Computed values

At the r2SCAN+U level, mercury plutonium vanadium oxide (HgPuV2O8) (C2/m, No. 12) shows an electrons per atom (filled shells, Hg 5d) of 9.7, a band centre from the valence band top (filled shells, Hg 5d) of -5.35 eV, an electrons per atom (filled shells, Pu 6d) of 1.3, a band centre from the valence band top (filled shells, Pu 6d) of -3.57 eV, an electrons per atom (filled shells, Pu 5f) of 4.7 and a band centre from the valence band top (filled shells, Pu 5f) of -1.36 eV.

At the DFT (r2SCAN) level, MgPt2Al2 intermetallic (Pmmn, No. 59) shows a field gradient Vzz (Mg) of 1.56 ×10²¹ V/m², a field gradient's asymmetry (Mg) of 0.54, a quadrupole coupling size (Mg) of 7.50 MHz and a highest NQR line (Mg) of 2.14 MHz.

At the DFT (r2SCAN) level, calcium ruthenium carbide (CaRu2C2) (I4/mmm, No. 139) shows a unscreened plasma energy of free electrons of 3.54 eV, a least unscreened plasma energy over polarisations of 2.26 eV, a lowest plasmon of 13.22 eV, a sunlight absorbed by an opaque piece of 57 %, a daylight through a 10 nm film of 36 % and a width of hyperbolic range of 0.00 eV.

According to DFT (r2SCAN), LiBH2 (Cm, No. 8) has an electron density of states mass of 0.62 m_e, an effective density of conduction states at 300 K of 1.2e+19 per cm³, a distance to the next conduction band of 2.84 eV, a hole mass of 0.61 m_e, a hole density of states mass of 2.2 m_e and an effective density of valence states at 300 K of 8e+19 per cm³.

At the DFT (r2SCAN) level, tantalum tin boride (Ta4SnB3) (P6_3/mmc, No. 194) shows a reflectance (450 nm) of 48 %, a reflectance (550 nm) of 49 %, a reflectance (633 nm) of 46 % and a reflectance (650 nm) of 47 %.

At the DFT (r2SCAN) level, LaNiPtSb2 (P4/nmm) shows a reflectance (450 nm) of 45 %, a reflectance (550 nm) of 48 %, a reflectance (633 nm) of 52 % and a reflectance (650 nm) of 53 %.

At the DFT (r2SCAN) level, lanthanum aluminum molybdenum oxide (LaAlMoO6) (P312, No. 149) shows a shear modulus of 54.7 GPa, a Young's modulus of 146 GPa, a Poisson ratio of 0.34, a density of 5.19 g/cm³, a hydrostatic bulk modulus of 146 GPa and a universal anisotropy index of 1.6.

According to DFT (r2SCAN), NbCo2B4 (Immm) has a shear modulus of 210 GPa, a Young's modulus of 512 GPa, a Poisson ratio of 0.22, a density of 7.19 g/cm³, a hydrostatic bulk modulus of 304 GPa and a universal anisotropy index of 0.03.